Crystal; System; Theory; Remark; Result
amorphous 3:1:1 indium-gallium-zinc oxide; "O atom (of a hydroxyl; neighbours Ga at 1.92 Å (which has 6 O), Zn at 2.03 Å (5 O), In at 2.59 Å (6 O); H at 0.984 Å; 0.98 Å from the defect) at interstitial H (charge +1; as a hydroxyl; nearest metals Ga at 2.4 Å, Zn at 2.4 Å, Zn at 2.7 Å, In at 3.0 Å and In at 3.2 Å)"; r2SCAN ΔSCF; "a learned potential made the glass; without the cell's charged background, about 0.2 eV higher per unit of positive charge"; O 1s chemical shift in binding energy, referenced to the average of all O sites in the defect-free film 1.44 eV
vacant O site in amorphous In–Ga–Zn oxide (In:Ga:Zn = 1:1:4); mean over 3 sites with 1 In + 3 Zn around the O site; HSE06; "a learned potential made the glass; not checked against measurements; the RPA puts such levels lower in energy; some of its traps are shallow in r2SCAN, and may ionise in a larger cell"; (+2/0) charge transition level below the conduction band minimum, after any downhill hop in each charge state 0.00 eV